DFT results

rVV10 predicts that C10H2CuF12O4 [P-1] (at 4 GPa) (remark: without LO-TO splitting) has a maximum zone-center phonon frequency (no LO-TO splitting) of 3238 1/cm.
MGGAC predicts that C10H12P2O4 [P-1] (remark: doubtful) has a hole effective mass m_h* harmonically averaged over directions of 2.622 m_0.